[r²SCAN] Mn2CoGe (space group F-43m), -3% biaxial strain in the (001) plane, other dimensions held (remark: doubtful: the run may have ended in a false, metastable or unconverged electronic or spin state): N(E) within ~0.2 eV of E_F = 0.756 states/eV per atom, average band velocity magnitude at E_F = 3.214 10⁵ m/s, spin polarization ratio near the Fermi energy = -48.98 %, maximum atom-resolved spin moment = 3.620 μ_B, energy relative to the unstrained structure = 18.17 meV per atom, average in-plane stress (tensile positive) = -7.486 GPa
[N12] BaSrCu2Si2 (space group P-3m1): N(E) within ~0.2 eV of E_F = 0.700 states/eV per atom
[r²SCAN+D3(BJ)] TaAgAl (space group I4mm), at the lattice parameters of TaPtAl: N(E) within ~0.2 eV of E_F = 0.425 states/eV per atom, average band velocity magnitude at E_F = 4.720 10⁵ m/s, Drude ħω_p (rms average over x, y and z) = 4.306 eV, intraband plasma energy for polarisation parallel to the basal plane = 4.885 eV, Drude plasma frequency for light polarized along c = 2.810 eV, directionally averaged resistivity–mean free path product = 13.98 10⁻¹⁶ Ω m²
[SG4] MgTiAgIn (space group P4mm): N(E) within ~0.2 eV of E_F = 0.692 states/eV per atom, average band velocity magnitude at E_F = 3.504 10⁵ m/s, Drude ħω_p (rms average over x, y and z) = 3.930 eV, intraband plasma energy for polarisation parallel to the basal plane = 3.873 eV, Drude plasma frequency for light polarized along c = 4.042 eV, directionally averaged resistivity–mean free path product = 13.73 10⁻¹⁶ Ω m²
[SCAN] PtCoNi2Si2 (space group P4mm), at the lattice parameters of PtPdNi2Si2: N(E) within ~0.2 eV of E_F = 0.191 states/eV per atom, spin polarization ratio near the Fermi energy = -8.27 %, maximum atom-resolved spin moment = 1.233 μ_B
[HSE06] HfZr2 (space group P-6m2): N(E) within ~0.2 eV of E_F = 0.656 states/eV per atom, average band velocity magnitude at E_F = 3.174 10⁵ m/s
[PBEsol+SOC] CoB (space group P-6m2): N(E) within ~0.2 eV of E_F = 0.425 states/eV per atom, average band velocity magnitude at E_F = 2.218 10⁵ m/s
[MS2] Nb2IrRh (space group P4/mmm): N(E) within ~0.2 eV of E_F = 0.768 states/eV per atom, average band velocity magnitude at E_F = 5.338 10⁵ m/s